First-principles data

According to LDA, SrAuCuGe2(100) [I-4m2, No. 119] (film thickness 4.3 Å) has an electronic density of states near the Fermi level (within about 0.2 eV) of 0.614 states/eV per atom.
According to r²SCAN, a neutral Na monovacancy in Na2PdH4 [I4/mmm, No. 139] (28-atom supercell) has an average outward displacement of the defect's nearest neighbors of 0.123 Å and a maximum host-atom displacement of 0.160 Å.
According to HSE12s, LaZnSi(11-20) [P6_3/mmc, No. 194] (film thickness 4.2 Å) has a vacuum work function of 3.15 eV.
According to r²SCAN, Ag2CuAl2(10-11) [R-3m, No. 166] (film thickness 9.9 Å) has an average nearest-neighbor distance of 2.528 Å, a separation of the film's two opposite outermost atomic planes of 8.912 Å and a shortest interatomic distance of 2.432 Å.
At the r²SCAN level, Rh2NiAl3 [P4/mmm, No. 123] shows an electronic density of states near the Fermi level (within about 0.4 eV) of 0.357 states/eV per atom.
According to r²SCAN, the (100) surface of Mg2CuInS4 [I-42m] (14.0 Å film) has a surface energy σ of 1.24 J m-2.
According to HSE, Ni2ZnAl2(0001) [P-3m1, No. 164] (film thickness 14.6 Å) has a vacuum work function of 4.27 eV.
At the GGA-PBEsol level, CuGeAsSe(11-20) [R3m, No. 160] (film thickness 7.9 Å) shows a calculated minimum direct energy gap of 0.472 eV.
According to r2SCAN+rVV10, TaPt2Ni [F222] has a calculated band gap of 0.00 eV.
At the SG4 level, I substituting for S (site 2 of 4) in In7GaSe4S4 [P3m1, No. 156] (site fraction 1/12) shows a calculated maximum bandgap in the neighbourhood of the Fermi energy of 0.545 eV and a calculated energy gap between occupied and unoccupied states of 0.000 eV.
According to r2SCAN-L, Pb substituting for Bi (site 2 of 3) in Sc3Bi2Se [C2/m, No. 12] (site fraction 1/12) (remark: doubtful: it includes the strain energy of another functional's geometry) has an energy of substitution of 0.48 eV.
According to GGA-PBEsol, the (11-20) surface of KLaSSe [R3m] (4.3 Å film) has a valence band maximum below the vacuum level of 4.78 eV.
According to rVV10, Bi2SSeI2 [Pm, No. 6] has a calculated minimum direct energy gap of 1.364 eV.
According to PBEsol+DMFT, Mn substituting for Ti (site 1 of 2) in Zr2Ti4NbN7 [Immm] (25% Mn) has a maximum long-time d-shell magnetic moment in the paramagnetic phase of 4.514 μB and a max. instantaneous d moment of 4.573 μB.
According to r2SCAN+SOC, BaScAuTe3 [P2_1/m, No. 11] (remark: doubtful: the gap is so narrow that the bands may be inverted) has an electron effective mass of 0.46 m_e.
According to r²SCAN, O substituting for N (site 4 of 6) in ScGa2Al3N6 [P3m1, No. 156] (site fraction 1/18) has a total magnetization of the cell of 0.920 μB and a highest spin moment of any atom of 0.103 μB.
According to r²SCAN, Sr substituting for Ca (3-fold site) in Ca8Pt5Au [I-4] (1 in 16) has an electronic density of states near the Fermi level (within about 0.4 eV) of 0.384 states/eV per atom.
At the r²SCAN level, WTi2VO8(100) [Cmmm, No. 65] (film thickness 9.8 Å) (remark: not the ground state) shows a highest spin moment of any atom of 1.944 μB.
At the HISS level, a (100) film of FeCo2Pt (about 7 Å thick, with Mn for the outermost Fe) shows an electronic density of states near the Fermi level (within about 0.2 eV) of 0.292 states/eV per atom, an electron spin polarization in an energy window around EF of -19.52 % and a highest spin moment of any atom of 4.427 μB.
At the r2SCAN+SOC level, neutral Hg on the Zn site in Cd2HgZnS4 [Pmm2, No. 25] (relative to the pure elements, supercell of 32 atoms) (remark: doubtful: it includes the strain energy of another functional's geometry) shows a formation energy of 1.43 eV.
At the vdW-DF-cx level, the (10-10) surface of Hf3RhAu2Al3 [P-62m] (5.8 Å film) shows a calculated band gap of 0.00 eV.
According to r²SCAN, RbSrCl2Br(100) [P4/mbm, No. 127] (film thickness 3.8 Å) has a valence band maximum below the vacuum level of 6.44 eV.
According to GGA-PBEsol, Cu2P(101) [P4/nmm, No. 129] (film thickness 12.2 Å) has a surface energy σ of 0.76 J m-2.
At the LDA level, V5GaAl2(100) [I4/mmm, No. 139] (film thickness 3.7 Å) shows an electronic density of states near the Fermi level (within about 0.2 eV) of 1.272 states/eV per atom.